Calculated properties

Q: What does DFT-PBE give for PtNiCu2 in C2/m (under an applied pressure of 3 GPa) (remark: without LO-TO splitting)?
A: The highest Γ-point phonon frequency is 255 cm^-1.

Q: What does PET-OMat-S (machine-learned potential) give for a sheet of WMoSe3Te (uniaxial strain ε_xx = -1.5%, x ∥ shortest lattice vector)?
A: The E_strained − E_unstrained is 2.203 meV atom⁻¹ and the σ_2D (uniaxial, tensile positive) is -1.460 N/m.

Task: estimate the HSE06@PBE result for CsRbIn2Cl6 in F-43m.
Answer: computed smallest valence-to-conduction band gap at the same k-point 2.747 eV

Task: estimate the DFT-PBEsol result for RuRhCo2 in P2/m.
Answer: cell volume per atom 12 Å3/atom

Q: What does DFT-PBE give for ordered Zr0.25Ti0.75O2 in P-4m2 ((001) biaxial strain, ε = +2.4%)?
A: The lattice strain Δd/d_0 of the (001) planes is -2.925 %.

Q: What does PBEsol0 give for ordered AlAs0.75Sb0.25 in R3m?
A: The computed band gap is 1.9 eV.

Q: What does DFT-PBEsol give for Ge3S2Se in P-3m1?
A: The softest optical mode frequency at q = 0 (negative if unstable) is -89.02 cm^-1.

Q: What does HSEsol give for NaH6SeO6F in R3?
A: The computed band gap is 5.1 eV.